First-principles data

Crystal  Symmetry  Functional  Calculated excess of the least direct gap over the band gap in mBJ [eV]
TlF-I  P4/nmm  mBJ  0.10
ordered SnTe0.5Se1.5  No. 164  mBJ  0.08
Al2AuAgTe4  No. 82  mBJ  0.00
InPb3S3I  No. 156  mBJ  0.13
ScBiBa2O5  No. 107  mBJ  0.42